c-GaN with 10^16.5 cm⁻³ of Mg incorporated during growth (650 °C, anion share 1, 10^0 bar hydrogen) and a subsequent anneal at 650 °C was studied in r2SCAN (remark: hydrogen from H2 or its compound with the anion, whichever gives it the lower chemical potential), where its Fermi level at 300 K equals 0.211 eV and its acceptor level equals 0.127 eV. a crystal of GeO2 with aluminum doping of 10^15.5 per cm³, thermally annealed at 1000 °C following 1000 °C growth at anion share 1 under hydrogen at 10^0 bar was studied in r2SCAN (remark: hydrogen from H2 or its compound with the anion, whichever gives it the lower chemical potential), where its Fermi level at 300 K equals 0.246 eV, its acceptor level equals 0.112 eV and its supersaturation equals -2.21 eV. Within r2SCAN, (Li, F)-codoped ZnO (10^20.7 and 10^17.9 cm⁻³, respectively) grown at 1000 °C with anion share 0.9 under a hydrogen partial pressure of 10^0 bar and post-annealed at 900 °C (remark: hydrogen from H2 or its compound with the anion, whichever gives it the lower chemical potential) is found to have a Fermi level at 300 K of 0.00421 eV, an acceptor level of 0.234 eV, a log10 of the compensating charge per cm³ of 18.29, a log10 of the solubility per cm³ of 20.82 and a supersaturation of -0.0317 eV.